Computed values

Task: estimate the DFT (LDA) result for PdSnS4 (P-1).
Answer: isotropic shear modulus μ (Hill approximation) 31.50 GPa, VRH Young's modulus 81.07 GPa and Hill-averaged Poisson ratio 0.287

Task: estimate the r²SCAN+D3(BJ)-ATM result for the neutral O vacancy ($\mathrm{Vac_{O}}$) (next to 2 Ta and 1 V) in tetragonal VTaO$_{4}$ (I4$_{1}$md) (36-atom cell, from the pure elements) (remark: doubtful: it includes the strain energy of another functional's geometry).
Answer: E$_{f}$ 6.34 eV

Task: estimate the DD-r²SCANH result for a neutral S interstitial in CdZn4SSe4 (I-4m2) (30-atom cell).
Answer: computed width of the largest electronic gap close to E$_{F}$ 2.437 eV and computed energy separation between the highest filled and lowest empty states 2.437 eV

Task: estimate the DFT-PBEsol result for trigonal Rh$_{2}$Al$_{3}$ (P$\bar{3}$m1).
Answer: cell volume per atom 15.2 A^3/atom